First-principles data

Crystal	System	Theory	Remark	Et − Ev (+2/+1), a-Si3N4 [eV]	Trap level (+2/+1) below EC of a-Si3N4 [eV]	Et − Ev (+2/+1), a-SiO2 [eV]	Trap level (+2/+1) below EC of a-SiO2 [eV]
extra Cu atom at an interstitial site near the SiO2/Si3N4 interface	0.5 Å into the amorphous SiO2 from interface 2, bonded to 2 N + 2 O at charge +2, bonded to 1 N + 1 O + 2 Si at charge -1	DFT-HSE06	one site in one model; one charge is only metastable; its depth differs with its charge; this method missed its lab check	-0.30	4.75	2.03	5.44